Computed values

Crystal & Symmetry & Case & Theory & Remark & Result \\
\hline
amorphous phase of In-Ga-Zn-O with 3:1:2 cation stoichiometry & - & Zn atom (bonded to 4 O at 1.93 to 2.07 Å), defect-free, melt-quenched sample 3 & HSE06 on r²SCAN geometries & such values missed their lab check; a learned potential made the glass & ⁶⁷Zn quadrupolar coupling constant C_Q -21.8 MHz \\
beta-Ga$_2$O$_3$ & C2/m, no. 12 & Tc-for-Ga substitution, at the Ga site with 6 O neighbors (average distance 2.00 Å), spin moment 3 μB in the +1 charge state and 2 μB in the 0 charge state & r²SCAN & the host also self-traps holes; such energies were too low in their lab check & vertical emission energy for recombination of a valence band hole with the defect in charge state 0 2.10 eV \\
Sr-doped tetragonal (P42/nmc) ZrO$_2$ with Sr on 3.12% of cation sites and compensating vacancies on 1.56% of O sites & - & polar-phase (001) in-plane lattice, ε$_∥$ = -2%, this phase in its lowest-energy epitaxial orientation, single quasirandom Zr$_{31}$SrO$_{63}$ supercell & GGA-PBEsol & the same calculation in r2SCAN+rVV10 missed its lab check & energy difference from the polar Pca2_1 film, E − E$_{film}$(Pca2_1) 12.0 meV per formula unit \\
hcp Zr (31$\bar{4}$1) twin boundary & - & - & r²SCAN & a lower structure may exist; may depend on the cell's size & nearest-neighbor Zr-Zr distance (shortest) 2.73 Å \\
H-terminated Si(111) (one H per surface Si) after addition of 1.7 HCl per nm² & - & recoil ejection of SiH2 from the surface, recoil group: whole SiH$_2$, direction: outward normal, Si-Si bonds to surface: 2, depth of group's Si below highest atom: 0.93 Å, cell: 1.15 nm², temperature: 0 K & r²SCAN molecular dynamics & this method missed its lab check on differences between elements' cohesive energies; the threshold for a recoil of one of its atoms alone could be quite different & threshold recoil energy 6.35 eV; threshold recoil energy divided by the unrelaxed removal energy 1.27 \\
MoO2Cl2 adsorbed on bare C54-TiSi2(001) & - & coverage 0.64 per nm², intact & r²SCAN+rVV10 & partly dissociated, with a bond stretched by over 18%; the thin slab distorts; the surface is metastable, as it has a lower form; at best metastable, as a reacted form is lower in r2SCAN+rVV10 & shortest bond from adsorbate Mo to surface Ti 3.05 Å; shortest bond from adsorbate Cl to surface Ti 2.42 Å; shortest bond from adsorbate Mo to surface Si 2.35 Å; shortest bond from adsorbate O to surface Ti 1.87 Å; shortest bond from adsorbate O to surface Si 1.75 Å; largest Δr(Mo–O) upon adsorption 0.452 Å \\
α-cristobalite SiO2(101) with 4.9 single silanols per nm² & - & reaction O-SiH(NMe2)2* + O3 → O-SiH(NMe2)(NMeCH2-OOOH)* (oxidant's insertion; following O-H* + SiH(NMe2)3 → O-SiH(NMe2)2* + HNMe2; the grafted Si is bonded to one O of the surface), 1.63 nm² cell & r²SCAN+rVV10 & an electron probably moves on adsorption; the surface has already gained unpaired spins & ZPE contribution to the adsorption energy of the precursor state before reaction 0.02 eV \\
Cu & Fm-3m & free-standing 1.39 nm thick (110) film, 11 atomic layers & r²SCAN & not checked against measurements & energy ΔE above the bulk crystalline phase (T = 0 K) 0.184 eV atom⁻¹; energy relative to bulk, normalised to the nominal surface area (T = 0 K) 1.79 J/m² \\
gaseous Ga(SH)3⁺ & - & doublet, cation of: tris(sulfanyl)gallium & ωB97X-D3(BJ) & - & charge on the Ga atom from Hirshfeld population analysis (HPA) 0.53 e; least positive Hirshfeld charge on one sulfanyl ligand 0.08 e; most positive Hirshfeld charge on one sulfanyl ligand 0.19 e; Hirshfeld ρ$_s$(Ga) 0.01; lowest Hirshfeld spin population on one sulfanyl ligand 0.00; highest Hirshfeld spin population on one sulfanyl ligand 0.48 \\
gaseous Hf(NEtMe)3 & - & name: tris(ethylmethylamido)hafnium & ωB97M-V//ωB97X-D3(BJ) & not checked against measurements; more diffuse functions might bind the anion more & EA (adiabatic) 0.07 eV; VDE of the anion 0.17 eV \\
an isolated pair of neutral Ga and Hf atoms & - & lowest electronic state found, spin-unrestricted & scalar-relativistic PBE0 & unlike r2SCAN's & difference between the numbers of majority- and minority-spin electrons at 2.2 Å 3 \\
amorphous phase of In-Ga-Zn-O with 1:1:2 cation stoichiometry & - & O atom (bonded to 1 In, 1 Ga and 2 Zn; 3.59 Å from the defect) at interstitial H (charge -1; as H on metal; nearest metals Zn at 1.7 Å, Ga at 1.7 Å, Zn at 2.9 Å, Zn at 3.0 Å and In at 3.3 Å) & HSE06 on r²SCAN geometries & such values missed their lab check; a learned potential made the glass; usually not the lowest form at this charge; includes a lasting rearrangement of the glass & oxygen-17 quadrupolar coupling C_Q -1.63 MHz \\